A neutral Mn vacancy in TiMnFe4 (P-3m1) was studied in DFT (r2SCAN), where its net magnetic moment of the vacancy supercell relative to the pristine supercell equals -2.12 μB.
Within r2SCAN+rVV10, a neutral Mg vacancy defect (Vac_Mg) in ordered MgTe₀.₅Se₀.₅ (R3m) is found to have a net magnetic moment of the vacancy supercell relative to the pristine supercell of 2 μB.
A neutral Ge vacancy defect (Vac_Ge) in Ho₃GeSi₄ (P6̄2c) was studied in DFT (r2SCAN) (remark: 4f moments left out), where its net magnetic moment of the vacancy supercell relative to the pristine supercell equals 0.00 μB.
A neutral S vacancy defect (Vac_S) in bismuth indium gallium sulfide BiIn₂GaS₆ (P2₁/m) was studied in r2SCAN+rVV10, where its net magnetic moment of the vacancy supercell relative to the pristine supercell equals 0.00 μB.
A neutral N vacancy defect (Vac_N) in iron indium nitride Fe₇InN₂ (Fm3̄m) was studied in DFT (r2SCAN), where its net magnetic moment of the vacancy supercell relative to the pristine supercell equals 2.11 μB.
A neutral O vacancy defect (Vac_O) in strontium lanthanum oxide Sr₂La₂O₅ (Cmce) was studied in DFT (r2SCAN), where its net magnetic moment of the vacancy supercell relative to the pristine supercell equals 0.00 μB.
Within DFT (r2SCAN), a neutral Sr vacancy defect (Vac_Sr) in strontium silver antimonide SrAg₃Sb₂ (C2/m) is found to have a net magnetic moment of the vacancy supercell relative to the pristine supercell of 0.00 μB.
A neutral N vacancy defect (Vac_N) in scandium hafnium nitride Sc₃Hf₄N₈ (C2/m) was studied in DFT (r2SCAN), where its net magnetic moment of the vacancy supercell relative to the pristine supercell equals 1 μB.
A neutral O vacancy defect (Vac_O) in perovskite YRuO₃ was studied in DFT (r2SCAN), where its net magnetic moment of the vacancy supercell relative to the pristine supercell equals 0.00 μB.
A neutral La vacancy in LaPdCd (P-62m) was studied in DFT (r2SCAN), where its net magnetic moment of the vacancy supercell relative to the pristine supercell equals 0.00 μB.
A neutral Se vacancy defect (Vac_Se) in HoAsSe (Pnma) was studied in DFT (r2SCAN) (remark: 4f moments left out), where its net magnetic moment of the vacancy supercell relative to the pristine supercell equals 0.00 μB.
A neutral O vacancy in gamma-Ca2SiO4 (Pnma) was studied in DFT (r2SCAN), where its net magnetic moment of the vacancy supercell relative to the pristine supercell equals 0.00 μB.
A neutral Zr vacancy defect (Vac_Zr) in intermetallic ZrPt (Cmcm) was studied in DFT (r2SCAN), where its net magnetic moment of the vacancy supercell relative to the pristine supercell equals 0.00 μB.
A neutral Ti vacancy defect (Vac_Ti) in Ti₄ON₃ (Pm3̄m) was studied in DFT (r2SCAN), where its net magnetic moment of the vacancy supercell relative to the pristine supercell equals 0.00 μB.
A neutral Co vacancy defect (Vac_Co) in intermetallic Fe₃Co₆NiGa₂ (P3̄m1) was studied in DFT (r2SCAN), where its net magnetic moment of the vacancy supercell relative to the pristine supercell equals -1.29 μB.
Within r2SCAN+rVV10, a neutral Si vacancy defect (Vac_Si) in InSiS₃ (P3̄1m) is found to have a net magnetic moment of the vacancy supercell relative to the pristine supercell of 0.00 μB.
Within r2SCAN+rVV10, a neutral Si vacancy defect (Vac_Si) in SiPN₃ (Cc) is found to have a net magnetic moment of the vacancy supercell relative to the pristine supercell of 0.00 μB.
A neutral Ga vacancy in Nb4GaAlC2 (P-6m2) was studied in DFT (r2SCAN), where its net magnetic moment of the vacancy supercell relative to the pristine supercell equals 0.00 μB.
Within DFT (r2SCAN), a neutral Mn vacancy in MnCoAl2 (P4/mmm) is found to have a net magnetic moment of the vacancy supercell relative to the pristine supercell of -2.7 μB.
A neutral Y vacancy in LaY4Ag5 (P4/mmm) was studied in DFT (r2SCAN), where its net magnetic moment of the vacancy supercell relative to the pristine supercell equals 0.00 μB.
Within DFT (r2SCAN), a neutral Mg vacancy defect (Vac_Mg) in magnesium platinum silicide MgPtSi (Pnma) is found to have a net magnetic moment of the vacancy supercell relative to the pristine supercell of 0.00 μB.
Within DFT (r2SCAN), a neutral S vacancy defect (Vac_S) in lanthanum zirconium sulfide LaZr₄S₈ (R3̄m) is found to have a net magnetic moment of the vacancy supercell relative to the pristine supercell of 0.00 μB.
Within DFT (r2SCAN), a neutral Cu vacancy defect (Vac_Cu) in copper tin phosphide Cu₄SnP₁₀ (R3m) is found to have a net magnetic moment of the vacancy supercell relative to the pristine supercell of 0.00 μB.
A neutral S vacancy defect (Vac_S) in InAsS₃ (Cmc2₁) was studied in HSE06+D3, where its net magnetic moment of the vacancy supercell relative to the pristine supercell equals 0.00 μB.
Within DFT (r2SCAN), a neutral N vacancy defect (Vac_N) in samarium thorium nitride SmTh₃N₄ (Pm3̄m) (remark: 4f moments left out) is found to have a net magnetic moment of the vacancy supercell relative to the pristine supercell of 0.00 μB.
Within DFT-PBEsol, a neutral C vacancy defect (Vac_C) in titanium niobium carbide TiNb₅C₆ (C2/m) is found to have a net magnetic moment of the vacancy supercell relative to the pristine supercell of 0.00 μB.
A neutral In vacancy defect (Vac_In) in intermetallic ScPt₂In₇ (I4/mmm) was studied in DFT (r2SCAN), where its net magnetic moment of the vacancy supercell relative to the pristine supercell equals 0.00 μB.
A neutral Te vacancy defect (Vac_Te) in bismuth copper telluride BiCuTe₂ (P3m1) was studied in r2SCAN+rVV10, where its net magnetic moment of the vacancy supercell relative to the pristine supercell equals 0.00 μB.
A neutral Te vacancy defect (Vac_Te) in CuIn₃Sb₂Te₂ (Cmm2) was studied in r2SCAN+rVV10, where its net magnetic moment of the vacancy supercell relative to the pristine supercell equals 0.00 μB.
A neutral Ga vacancy defect (Vac_Ga) in chromium osmium gallium carbide Cr₄OsGaC₂ (P6̄m2) was studied in DFT-PBEsol, where its net magnetic moment of the vacancy supercell relative to the pristine supercell equals 0.00 μB.
Within DFT (r2SCAN), a neutral Te vacancy in MgCd2Te3 (Cc) is found to have a net magnetic moment of the vacancy supercell relative to the pristine supercell of 0.00 μB.
A neutral Cu vacancy defect (Vac_Cu) in intermetallic Ca₃CuAg (P2₁/m) was studied in r2SCAN+rVV10, where its net magnetic moment of the vacancy supercell relative to the pristine supercell equals 0.00 μB.